Crystal & Space group & Case & Theory & Remark & Result \\
\hline
CoPd$_{3}$Ni$_{4}$ & P4/mmm & - & DFT (r2SCAN) & doubtful & cell parameter along the c axis 14.13 angstrom \\
RbGeBi & P6$_{3}$mc & +1.8% shear strain between [1-100] and [0001] & DFT (r2SCAN) & - & strain energy 0.513 meV/atom; tangential stress 0.252 GPa \\
BaSrRhGe & R3m & -2% biaxial strain in the (0001) plane & DFT (r2SCAN) & - & density of electronic states g(E) within roughly 0.2 eV on either side of the Fermi level 0.978 states/eV per atom; strain energy 8.288 meV/atom; half-trace of the in-plane stress tensor (compression negative) -1.895 GPa \\
Ti$_{6}$CdSn & Pmm2 & - & hybrid DFT (HSE06) & - & calculated band-gap energy 0.00 eV \\
CsInI3 & R-3 & - & SevenNet-l3i5 (machine-learned potential) & - & incompressibility 9 GPa \\
MnB4 & Pnnm & +2.25% uniaxial strain along [100] & PBEsol+DMFT & - & maximum PM-phase persistent d-shell moment 0.425 μ_B; instantaneous d-shell moment (maximum over sites) 1.800 μ_B; mass enhancement factor 1.750 \\
IrRh$_{6}$In & P4/mmm & - & DFT (r2SCAN) & - & elastic stiffness constant C$_{44}$ 142.3 GPa; Poisson's ratio ν$_{H}$ in the Hill approximation 0.281; v$_{L}$ (polycrystal) 5.647 km s⁻¹; transverse acoustic velocity v$_{T}$ in polycrystalline form 3.115 km s⁻¹; Debye temperature derived from elastic moduli 424.3 K \\
Zr$_{3}$PtS$_{6}$Se$_{2}$ & P3m1 & - & r²SCAN+D3(BJ) & - & conduction-band effective mass 0.61 m0 \\
ordered In$_{0.75}$Ga$_{0.25}$P & R$\bar{3}$m & at 3 GPa & DFT (r2SCAN) & doubtful & density of electronic states g(E) within roughly 0.2 eV on either side of the Fermi level 0.445 states/eV per atom \\
tetragonal lead(II,IV) oxide & - & +2% biaxial strain in the (100) plane, other dimensions held & DFT (r2SCAN) & doubtful & hole effective mass m$_{h}$* harmonically averaged over directions 1.262 m0 \\
Ti$_{2}$Ta$_{2}$Nb$_{2}$C$_{3}$ & C2/m & +0.75% uniaxial strain along [100] & DFT (r2SCAN) & - & density of electronic states g(E) within roughly 0.2 eV on either side of the Fermi level 0.526 states/eV per atom; strain energy 0.283 meV/atom; uniaxial stress σ (positive in tension) 0.993 GPa \\
WPt2Se3Te3 & Cm & at 4 GPa & hybrid DFT (HSE06) & - & density of electronic states g(E) within roughly 0.2 eV on either side of the Fermi level 0.496 states/eV per atom \\
Nb$_{2}$Ir$_{2}$GaBi & I$\bar{4}$2d & - & DFT (LDA) & - & conduction-band effective mass 0.23 m0 \\
Mn2Cu3Al & P4mm & - & DFT-PBEsol & - & ρ 7.345 g/cm3; average nearest-neighbor distance 2.525 angstrom; unit-cell edge length a 2.742 angstrom; cell parameter along the c axis 9.844 angstrom; Cu-site bond length averaged over the 10 nearest neighbours 2.571 angstrom \\
Ba$_{2}$Mo$_{2}$PO$_{5}$ & P4/mmm & - & hybrid DFT (HSE06) & - & ΔH$_{f}$ -1.88 eV atom⁻¹ \\
NbVPd10 & C2/m & - & DFT-PBEsol & - & net magnetization 0.08 μ_B/atom \\